First-principles data

Formula & Space group & System & Method & Remark & Result \\
\hline
trigonal PtAg2F6 & P-3m1 & - & HSE & - & computed smallest direct gap 4.106 eV \\
tetragonal Si5CGe4 & I-4m2 & - & GGA-PBE & - & lattice constant a 3.776 Å; lattice constant c 26.91 Å; density 3.834 g/cm³; mean distance to the nearest neighbour 2.297 Å; shortest distance from Ge to its first shell of neighbours 2.370 Å; longest distance from Ge to its first shell of neighbours 2.378 Å \\
trigonal AlGaP2 & P3m1 & - & DFT-LDA & - & elastic constant C33 185.6 GPa; elastic constant C44 39.83 GPa \\
rhombohedral Zn4MgO5 & R3m & +1% biaxial strain parallel to (0001) & GGA-PBEsol & - & hole mass (harmonic mean over directions) 0.568 m_e; energy relative to the unstrained cell 1.790 meV/atom; mean in-plane stress, positive in tension 2.450 GPa \\
rhombohedral Zn5STe4 & R3m & - & HSE & - & computed smallest direct gap 1.463 eV \\
Sc6AlN7 & C2/m & - & r2SCAN+rVV10 & doubtful & mean electron mass 0.27 m_e \\
monoclinic Al5PAs3Sb & Cm & - & GGA-PBEsol & - & computed smallest direct gap 1.026 eV \\
Mg2CdZnO4 & P3m1 & - & GW (G0W0@PBE) & - & computed smallest direct gap 2.071 eV \\
orthorhombic Cs2S3 & Cmc21 & +2% biaxial strain parallel to (010) & HSE & - & computed smallest direct gap 2.425 eV \\
Sr2HfTiO6 & Pmm2 & +3% biaxial strain in the (010) plane, other dimensions held & GGA-PBE & doubtful & mean electron mass 1.22 m_e \\
Zr5C2N3 & R-3m & - & GGA-PBEsol & doubtful: it includes the strain energy of another functional's geometry & energy of formation -1.63 eV/atom \\
hexagonal LiKTe2 & P63/mmc & - & HSE & - & computed smallest direct gap 0.800 eV \\
rhombohedral SnCo3Rb2F12 & R-3m & - & PBE+U & - & lattice constant a 7.420 Å; lattice constant c 19.48 Å \\
orthorhombic TiHfS4 & Pmmn & - & GGA-PBEsol & - & hole mass (harmonic mean over directions) 0.314 m_e \\
monoclinic Al2InN3 & Cm & -1.2% biaxial strain parallel to (010) & PBE0@PBE & - & computed smallest direct gap 3.724 eV \\
tetragonal Zn4GeSiO8 & I-4 & - & r²SCAN & doubtful & hole mass (harmonic mean over directions) 2.821 m_e \\
pyrite IrO2 & - & +2% biaxial (111) strain at constant perpendicular cell length & GGA-PBEsol & - & energy relative to the unstrained cell 17.49 meV/atom; mean in-plane stress, positive in tension 13.79 GPa \\
trigonal Re2Se3Te & P3m1 & - & PBE+D3(BJ) & - & net moment 0.01 μB/atom \\
tetragonal NbP & I41md & -1% biaxial strain parallel to (110) & PET-OMat-S (machine-learned potential) & - & volume 15.9 Å³/atom \\
tetragonal Hf2SrPbO6 & P4/mmm & - & WC & doubtful: it includes the strain energy of another functional's geometry & energy of formation -3.20 eV/atom \\
cubic PbZrO3 & Pm-3m & started as Pm-3m & r2SCAN+rVV10 & - & energy relative to the I4/m structure -23.45 meV/atom \\
cubic IrMoSi & F-43m & - & PET-OMat-S (machine-learned potential) & - & energy of formation -0.27 eV/atom \\
hcp Cu & - & +3% biaxial strain parallel to (11-20) & GGA-PBEsol & - & lowest optical phonon at the zone centre (negative if imaginary) 89.02 cm⁻¹ \\
monoclinic W3Ta3C5 & Cm & - & r²SCAN & - & energy of formation -0.31 eV/atom \\